When a (101)-oriented surface of SiZr2 [I4/mcm] (4.1 Å thick film) is calculated with DFT (PBEsol), the density of states within about 0.2 eV of the Fermi level is 1.060 states/eV per atom. When a (110)-cut slab of CoSi2 (~9 Å thick) is calculated with DFT (PBEsol), the density of states within about 0.2 eV of the Fermi level is 0.543 states/eV per atom. We ran r2SCAN meta-GGA on a (110)-oriented surface of C5Hf4Nb [I4/mmm] (6.9 Å thick film) and found that its density of states within about 0.2 eV of the Fermi level is 0.149 states/eV per atom. We ran DFT (PBEsol) on the (110) surface of anatase IrO2 [I41/amd] (8.2 Å film) and found that its density of states within about 0.2 eV of the Fermi level is 0.595 states/eV per atom.